DFT results

Task: estimate the DFT (r2SCAN) result for an O vacancy with added H and OH near the interface of nitrided SiO2 on the polar faces of 4H-SiC (0.9 Å into nitrided a-SiO2 from interface 1 (Si-face 4H-SiC(0001)/SiO2)) (remark: one site in one model; one charge is only metastable; a lower structure may be missing; its rebonding leaves an atom further out short of a bond; the defect moves or rebonds away from this site; the same calculation in HSE06 missed its lab check).
Answer: (+1/0) charge transition level above the VBM of 4H-SiC -0.67 eV